Computed values

K2PdAs2 [Cmcm, No. 63], (100) surface plane, 6.6 Å thick film by PBE → average nearest-neighbor distance 2.759 Å, z_max − z_min of the slab's atomic positions 3.939 Å, minimum nearest-neighbour distance 2.448 Å
InGa3As3Sb [Cm, No. 8], (010) surface plane, 10.4 Å thick film by PBEsol → average nearest-neighbor distance 2.491 Å, z_max − z_min of the slab's atomic positions 9.186 Å, minimum nearest-neighbour distance 2.411 Å
TiVSi4 [Amm2, No. 38], (010) surface plane, 3.4 Å thick film by LDA → average nearest-neighbor distance 2.418 Å, z_max − z_min of the slab's atomic positions 2.772 Å, minimum nearest-neighbour distance 2.350 Å
Bi2Sb2SeTe5 [C2/m, No. 12], sheet, 1L nanosheet by PBE+D3(BJ) → average nearest-neighbor distance 3.020 Å, z_max − z_min of the atomic positions 7.534 Å, length of lattice vector a 4.254 Å, lattice parameter b 7.377 Å
ordered Cd0.5Zn0.5Se [R3m, No. 160], (11-20) surface plane, 6.1 Å thick film by LDA → average nearest-neighbor distance 2.424 Å, z_max − z_min of the slab's atomic positions 4.599 Å, minimum nearest-neighbour distance 2.356 Å
B2 CoSi, (110) surface plane, 11.7 Å thick film by PBEsol → average nearest-neighbor distance 2.338 Å, z_max − z_min of the slab's atomic positions 9.954 Å, minimum nearest-neighbour distance 2.273 Å
zinc-blende ScN [F-43m, No. 216], (110) surface plane, 8.6 Å thick film by r2SCAN → average nearest-neighbor distance 2.053 Å, z_max − z_min of the slab's atomic positions 6.727 Å, minimum nearest-neighbour distance 2.013 Å
ScGaS3 [P3m1], sheet, 3 layers by PBE+D3(BJ) → average nearest-neighbor distance 2.354 Å, z_max − z_min of the atomic positions 24.08 Å, average interlayer distance d 9.014 Å
rhombohedral Bi [R-3m], (11-20) surface, 13.7 Å film by PBE → average nearest-neighbor distance 3.059 Å, z_max − z_min of the slab's atomic positions 11.30 Å, minimum nearest-neighbour distance 3.053 Å
Ca, (110) film, ca. 14 Å thick, outermost calcium exchanged for barium by PBEsol → average nearest-neighbor distance 3.802 Å, z_max − z_min of the atomic positions 12.10 Å, dNN between a substituted site and the rest of the film 4.047 Å
Ta2WCN2 [Amm2, No. 38], (010) surface plane, 13.8 Å thick film by PBE → average nearest-neighbor distance 2.047 Å, z_max − z_min of the slab's atomic positions 12.69 Å, minimum nearest-neighbour distance 1.972 Å
BiSbSe3 [Pnma], (100) surface, 5.8 Å film by PBEsol → average nearest-neighbor distance 2.687 Å, z_max − z_min of the slab's atomic positions 5.323 Å, minimum nearest-neighbour distance 2.569 Å
MnP-type PdGe [Pnma], (100) surface, 8.6 Å film by PBEsol → average nearest-neighbor distance 2.483 Å, z_max − z_min of the slab's atomic positions 7.697 Å, minimum nearest-neighbour distance 2.447 Å
Ag2Ti2SiGe [Pmn2_1, No. 31], (100) surface plane, 7.6 Å thick film by r2SCAN → average nearest-neighbor distance 2.546 Å, z_max − z_min of the slab's atomic positions 6.171 Å, minimum nearest-neighbour distance 2.434 Å
KTlCl2 [P-3m1], (10-10) surface, 11.2 Å film by PBEsol → average nearest-neighbor distance 3.023 Å, z_max − z_min of the slab's atomic positions 9.334 Å, minimum nearest-neighbour distance 2.974 Å
SiO2 [I-4, No. 82], (110) surface plane, 6.3 Å thick film by PBE → average nearest-neighbor distance 1.589 Å, z_max − z_min of the slab's atomic positions 5.834 Å, minimum nearest-neighbour distance 1.527 Å
GaAl [Aem2], (100) surface, 18.3 Å film by PBE → average nearest-neighbor distance 2.554 Å, z_max − z_min of the slab's atomic positions 16.21 Å, minimum nearest-neighbour distance 2.542 Å
O3-type NaCoO2, (11-20) surface plane, 4.4 Å thick film by PBE → average nearest-neighbor distance 1.981 Å, z_max − z_min of the slab's atomic positions 3.552 Å, minimum nearest-neighbour distance 1.813 Å
SnGeS4 [P2/m], sheet, 3 layers by PBE+D3(BJ) → average nearest-neighbor distance 2.462 Å, z_max − z_min of the atomic positions 14.52 Å, average interlayer distance d 5.800 Å
wurtzite ZnSe [P6_3mc, No. 186], (10-10) surface plane, 3.4 Å thick film by PBEsol → average nearest-neighbor distance 2.367 Å, z_max − z_min of the slab's atomic positions 1.686 Å, minimum nearest-neighbour distance 2.367 Å
CuO [P4_2/mmc, No. 131], (101) surface plane, 10.2 Å thick film by PBE → average nearest-neighbor distance 1.896 Å, z_max − z_min of the slab's atomic positions 8.716 Å, minimum nearest-neighbour distance 1.840 Å
NbO [Pm-3m, No. 221], (110) surface plane, 9.9 Å thick film by PBEsol → average nearest-neighbor distance 2.012 Å, z_max − z_min of the slab's atomic positions 8.556 Å, minimum nearest-neighbour distance 1.944 Å
zinc-blende AlP [F-43m, No. 216], (110) surface plane, 5.8 Å thick film by LDA → average nearest-neighbor distance 2.327 Å, z_max − z_min of the slab's atomic positions 4.207 Å, minimum nearest-neighbour distance 2.309 Å
HfPdSi [Pnma, No. 62], (010) surface plane, 3.8 Å thick film by PBEsol → average nearest-neighbor distance 2.547 Å, z_max − z_min of the slab's atomic positions 2.517 Å, minimum nearest-neighbour distance 2.483 Å